Simulation summary

At the a fit to the RPA's screening (on r²SCAN's bands) level, triclinic SrGa2AsH2 in #1 shows an inverse range of the screening of 1.16 Å⁻¹. According to r²SCAN, trigonal Li2BaGeO4 in #152 has a formation energy of -2.39 eV/atom. According to r²SCAN, tetragonal La2MgO4 in #138 has an electronic permittivity of 4.44, a lowest optical vibration at Γ of 76 cm⁻¹, a highest vibration at Γ, with the longitudinal shift of 697 cm⁻¹ and a mean frequency of the polar vibrations of 190 cm⁻¹. According to r²SCAN, rhombohedral Ba2ZnTeO6 in #166 has an electron effective mass of 0.40 m_e. According to GGA-PBE, cubic NaPtIn2 in #225 has a density of 9.31 g/cm³, an energy above competing phases of 45 meV/atom, a cohesive energy of 3.12 eV/atom and a states at Fermi level of 0.27 per eV per atom. At the r²SCAN+rVV10 level, tetragonal Na2Au in #139 shows a magnetic moment of 0.00 μB/atom. According to HSE06+D3, rhombohedral CdCl2 in #166 has a formation energy of -1.30 eV/atom. In experiments on CdCl2 (R-3m), the formation enthalpy is -391.5 kJ/mol (C19, 298.15 K). At the r²SCAN+rVV10 level, matlockite-type PbBrF shows a lowest optical vibration at Γ of 44 cm⁻¹, a highest vibration at Γ, with the longitudinal shift of 346 cm⁻¹ and a least principal static permittivity of 21.36. At the G0W0 from r²SCAN level, antiperovskite Rb3AuO in Pm-3m (start: r²SCAN) shows a least direct gap by G0W0 from r2SCAN of 0.94 eV. According to r²SCAN+D4, AcAsS in P4mm has a volume of 26.2 Å³/atom. According to r²SCAN+rVV10, vacancy-ordered double perovskite Rb2HfBr6 has a density of 4.66 g/cm³, an energy above competing phases of -83 meV/atom and a cohesive energy of 3.78 eV/atom. At the vdW-DF3-opt2 level, rhombohedral Bi2CdPdO6 in #146 shows a depth of the polar well of -20.5 meV per atom and a barrier to reversing the polarisation of 69.7 meV per atom.